Computed values

According to GGA-PBEsol, AsGaIn$_4$N$_4$ (I$\bar{4}$m2) has a mass per unit volume of 6.593 g/cc, an avg. NN distance r$_{NN}$ of 2.163 Å, a lattice constant a of 3.572 Å, a c-axis length of 26.05 Å and an average of the 4 shortest interatomic distances from the N site of 2.133 Å.
According to GGA-PBEsol, thorium disulfide (ThS$_2$) (P4/nmm) has a mass per unit volume of 7.439 g/cc, an avg. NN distance r$_{NN}$ of 2.789 Å, a lattice constant a of 4.275 Å, a c-axis length of 7.235 Å and an average of the 9 shortest interatomic distances from the Th site of 2.945 Å. Experimentally, ThS2 (orthorhombic, Pnma) has a density of 7.36 g/cm³.
According to GGA-PBEsol, Ag$_2$Fe$_2$Se$_6$Ti (P$\bar{3}$1m) has a mass per unit volume of 6.714 g/cc, an avg. NN distance r$_{NN}$ of 2.485 Å, a lattice constant a of 5.856 Å, a c-axis length of 7.071 Å and an average of the 6 shortest interatomic distances from the Fe site of 2.398 Å.
According to GGA-PBEsol, GdZn2Ge2 (I4/mmm) has a mass per unit volume of 7.862 g/cc, an avg. NN distance r$_{NN}$ of 2.655 Å, a lattice constant a of 4.019 Å, a c-axis length of 11.33 Å and an average of the 4 shortest interatomic distances from the Zn site of 2.547 Å.
At the r²SCAN level, C$_2$Lu$_3$ (P$\bar{3}$m1) shows a mass per unit volume of 9.613 g/cc, an avg. NN distance r$_{NN}$ of 2.353 Å, a lattice constant a of 3.513 Å, a c-axis length of 8.871 Å and a mean distance between the Lu site and its first-shell neighbors of 2.424 Å.
According to GGA-PBEsol, GaGeLiSe$_4$ (I$\bar{4}$) has a mass per unit volume of 4.563 g/cc, an avg. NN distance r$_{NN}$ of 2.414 Å, a lattice constant a of 5.716 Å, a c-axis length of 10.36 Å and an average of the 4 shortest interatomic distances from the Li site of 2.564 Å.
At the GGA-PBEsol level, Cu$_4$Fe$_2$GaIn (P4/mmm) shows a mass per unit volume of 8.891 g/cc, an avg. NN distance r$_{NN}$ of 2.579 Å, a lattice constant a of 3.777 Å, a c-axis length of 7.206 Å and an average of the 13 shortest interatomic distances from the Cu site of 2.692 Å.
According to GGA-PBEsol, Co$_2$GaSc$_3$ (P4/mmm) (↑↓↑↓ spin stacking of (100) planes) has a mass per unit volume of 5.665 g/cc and an avg. NN distance r$_{NN}$ of 2.696 Å.
According to r²SCAN, AsIn$_6$P$_2$Sb$_3$ (P3m1) has a mass per unit volume of 5.346 g/cc, an avg. NN distance r$_{NN}$ of 2.668 Å, a lattice constant a of 4.420 Å, a c-axis length of 21.86 Å and an average of the 4 shortest interatomic distances from the In site of 2.719 Å.
At the r2SCAN+D3(BJ) level, NbPt3S8 (P-3m1) shows a mass per unit volume of 6.801 g/cc, an avg. NN distance r$_{NN}$ of 2.408 Å, a lattice constant a of 3.507 Å, a c-axis length of 21.43 Å and an average of the 6 shortest interatomic distances from the Nb site of 2.500 Å.
According to rev-vdW-DF2, antimony(III) oxide (Sb$_2$O$_3$) (Pmmn) has a mass per unit volume of 5.702 g/cc, an avg. NN distance r$_{NN}$ of 2.043 Å, a lattice constant a of 3.382 Å, a lattice constant b of 13.06 Å, a c-axis length of 3.843 Å and a shortest interatomic distance involving Sb of 2.015 Å. As measured, Sb2O3 (valentinite, Pccn) has a density of 5.79 g/cm³.
At the r²SCAN level, AlGaNb$_2$Zr$_2$ (P4mm) shows a mass per unit volume of 6.709 g/cc and an avg. NN distance r$_{NN}$ of 2.794 Å.